Simulation summary

[PET-OMat-S (machine-learned potential)] Ba2Li2CoO2Se2 in I4/mmm (remark: doubtful: it relaxed to a cell whose proportions differ from the given one's by over 8%): lowest zone-center optical phonon frequency (negative if imaginary) = 75.03 1/cm
[DFT-PBEsol] Y2GaAg in Fm-3m: electronic MFP λe (T = 300 K) = 4.693 nm
[MACE-MPA-0 (machine-learned potential)] ScPt5Si in P4/mmm: heat of formation = -0.9 eV per atom
[PET-MAD-S 1.6 (machine-learned potential)] CdSn2Se2Te in P3m1: mean atomic volume = 28 Å^3/atom
[AM05+SOC] L12 CrNi3, +2% uniaxial strain parallel to [001]: computed bandgap energy = 0.0 eV
[DFT-r2SCAN] Mg2Pt6B in Fm-3m: density of states within about 0.2 eV of the Fermi energy = 0.521 states/eV per atom
[MS-B86bl] MgGa2Ge in P4/mmm: mean atomic volume = 18 Å^3/atom
[DFT-PBEsol] NaLiPbGeS4 in I-4: mh* (harmonic average over directions) = 0.676 m_e, highest Γ-point phonon frequency of the simulation cell = 413.5 1/cm